Crystal; Space group; System; Theory; Remark; Result
(100) Pb3S2Se surface; Immm; film thickness 4.2 Å; DFT-r2SCAN; -; "average nearest-neighbor distance 2.722 Å; extent of the slab's atomic coordinates along the surface normal 2.061 Å; shortest interatomic distance 2.694 Å"
Na2Pb2S3; P-1; Sn substituting for Pb, 1 in 10; DFT-r2SCAN; -; substitution energy E_sub 0.40 eV
intermetallic Co3Sn2; R-3m; neutral Sn vacancy (6-fold site), 30-atom simulation cell; SOGGA; -; "average DOS within approximately ±0.4 eV of the Fermi level 1.388 states/eV per atom; electron spin polarization in an energy window around E_F -55.64 %; net spin magnetisation per cell 18.35 μB; largest atomic spin magnetic moment 1.252 μB"
intermetallic Nb6Mo5Co; C2/m; neutral Mo vacancy (site 2 of 3), 24-atom simulation cell; DFT-PBEsol; -; average DOS within approximately ±0.4 eV of the Fermi level 0.768 states/eV per atom
silver copper iron oxide (AgCuFe2O4); P-6m2; neutral O vacancy (3-fold site), 32-atom supercell, referenced to the pure elements; r2SCAN+rVV10; doubtful: it includes the strain energy of another functional's geometry; E_form 3.83 eV
Cu2GeSSe2; Cm; -; DFT-HSE06; -; "theoretical largest E_g near the Fermi energy 1.129 eV; theoretical electronic gap between occupied and empty levels 1.129 eV"
Hf6RuIn2; P-62m; Zn substituting for In, 1 in 6; DFT-HSE06; -; average DOS within approximately ±0.4 eV of the Fermi level 0.769 states/eV per atom
(110) intermetallic Y5Sc4Rh4 surface; I4/m; film thickness 8.3 Å; DFT-PBEsol; -; γ_surf 1.27 J m-2
(10-11) intermetallic Ba4Zn2In surface; R-3m; film thickness 4.9 Å; r2SCAN+SOC; -; average DOS within approximately ±0.2 eV of the Fermi level 1.230 states/eV per atom
BaAu2SiS2Se2; P21212; -; MACE-MPA-0 (machine-learned potential); -; "Hill-averaged shear modulus G_H 5.42 GPa; Young's modulus (Voigt–Reuss–Hill average) 14.65 GPa; maximum zone-centre vibrational frequency of the computational cell 467.4 1/cm; ν_H 0.351; polycrystalline P-wave velocity 2.002 km/s; transverse acoustic velocity v_T in polycrystalline form 0.960 km/s"
PbTiO3; P21/m; -; SCAN+rVV10; -; theoretical band gap 2.40 eV
(0001) intermetallic Mg4PdAu2 surface; R-3m; film thickness 14.6 Å; DFT-PBEsol; -; average DOS within approximately ±0.2 eV of the Fermi level 0.370 states/eV per atom